Simulation summary

[TASK] Ge on Ga's site with added H near the interface of Al2O3 on GaN(0001), 3.5 Å into the GaN from interface 1, the Ga face, (0001), of GaN against Al2O3 (remark: one site in one model; a metastable level in HSE06; the same calculation in HSE06 missed its lab check): transition level above valence band of GaN (+1/0) = 1.01 eV